DFT results

compound, symmetry, system, method, strain energy (at 1% tensile strain) [meV/atom], strain energy (at 2.5% tensile strain) [meV/atom], strain energy (at 5% tensile strain) [meV/atom], strain energy (at 7.5% tensile strain) [meV/atom], strain energy (at 10% tensile strain) [meV/atom]
tantalum carbide TaC, Fm3̄m, "tensile axis ∥ [111], all other σij = 0", r2SCAN, 1.7, 10.3, 40.4, 88.7, 153.1